{"compound": "Mg2NiAg", "space_group": "P4/mmm", "method": "SevenNet-0 (machine-learned potential)", "GH [GPa]": 28.82, "E_VRH [GPa]": 77.83, "elastic stiffness constant C11 [GPa]": 118.5, "elastic stiffness constant C12 [GPa]": 68.99, "elastic stiffness constant C13 [GPa]": 77.36, "elastic stiffness constant C33 [GPa]": 97.33}
{"compound": "V2Rh3", "space_group": "Immm", "method": "AM05", "formation energy from the elements [eV/atom]": -0.35}
{"compound": "InAl4P3Sb2", "space_group": "R3m", "method": "AM05", "remark": "doubtful", "me* [m_0]": 0.14}
{"compound": "SrCaN12", "space_group": "F222", "method": "hybrid DFT (HSE06)", "computed band gap Eg [eV]": 4.88}
{"compound": "Be2GeSiP4", "space_group": "I-4", "method": "AFQMC", "cohesive energy of the solid [eV/atom]": 4.145}
{"compound": "Ta2Ti4C3", "space_group": "P3m1", "method": "SevenNet-0 (machine-learned potential)", "elastic stiffness constant C44 [GPa]": 43.48, "Poisson's ratio νH in the Hill approximation": 0.312, "polycrystalline longitudinal elastic wave velocity vl [km/s]": 5.646, "transverse elastic wave velocity in the polycrystal [km/s]": 2.952, "θD^el [K]": 413.8}
{"compound": "MgSnF6", "space_group": "Fm-3m", "method": "DFT (PBEsol)", "remark": "without LO-TO splitting", "maximum zone-center phonon frequency (no LO-TO splitting) [1/cm]": 639}
{"compound": "MgCdAs4", "space_group": "P222_1", "system": "2:2 superlattice", "method": "DFT (PBEsol)", "remark": "doubtful", "εs": 17.8}